First-principles data

Crystal  Space group  Case  Theory  Remark  Result  experiment
ScGaO3  R3c  (11-20) surface, 5.2 Å film  LDA  doubtful: it includes the strain energy of another functional's geometry  surface energy 1.59 J/m2  -
SrHg  Pm-3m, #221  substitutional In on the Hg site (In_Hg), 1 in 16  r2SCAN+D3(BJ)-ATM  -  density of states within about 0.4 eV of the Fermi level 0.631 states/eV per atom  -
B2NP  R3m  (11-20) surface, 8.7 Å film  rVV10  -  ionization potential 4.96 eV  -
ordered Pb3ZnS1.5Se2.5  Pm, #6  neutral Pb antisite on the S site (Pb_S) (next to 3 Pb), 32-atom cell  vdW-DF-cx  doubtful: the moment doesn't fit the electron count, so bands are partly filled on this k-mesh  calculated widest gap near the Fermi level 0.214 eV; calculated gap between filled and empty levels 0.000 eV  -
α-quartz silicon dioxide  -  -  PBE0@PBE  -  calculated widest gap near the Fermi level 8.445 eV; calculated gap between filled and empty levels 8.445 eV  band gap = 9.0 eV (quartz, approximate)
Cd5ZnP2BiAs  Amm2, #38  -  PBEsol  -  density 6.566 g/cm³; mean distance to the nearest neighbour 2.523 Å; lattice constant a 6.751 Å; lattice constant b 8.607 Å; lattice constant c 8.473 Å; mean distance from As to its 6 nearest neighbours 2.767 Å  -
BiSbSeTe2  R3m  -  PBE+D3(BJ)  -  lattice constant a 4.255 Å; lattice constant c 29.28 Å  -
ZrTaIr2Si2  Pmn21, #31  (100) slab, 5.8 Å film  PBE  -  mean distance to the nearest neighbour 2.486 Å; distance between the film's outermost nuclei 4.208 Å; shortest distance between two atoms 2.294 Å  -
NiFe  R-3m  (10-10) surface, 4.3 Å film  PBEsol  -  density of states within about 0.2 eV of the Fermi level 1.113 states/eV per atom; spin polarisation near the Fermi level -68.36 %; largest spin moment on one atom 2.790 μB  -
Li6VBr4Cl4  I4/mmm  -  r2SCAN  -  density 3.093 g/cm³; mean distance to the nearest neighbour 2.566 Å; lattice constant a 7.585 Å; lattice constant c 10.34 Å; mean distance from Cl to its 5 nearest neighbours 2.611 Å; mean distance from Br to its 5 nearest neighbours 2.659 Å  -
Sn2Si4C5Ge  Cm  B substituting for Si (site 1 of 4), 1 in 12  r2SCAN  -  lattice constant a 12.62 Å; lattice constant b 3.269 Å; lattice constant c 8.066 Å; mean distance from the doped site to its 3 nearest neighbours 1.752 Å; change in volume per atom -2.254 %  -
HfNbC2  R-3m, #166  (11-20) slab, 8.0 Å film  PBE  -  density of states within about 0.2 eV of the Fermi level 0.286 states/eV per atom  -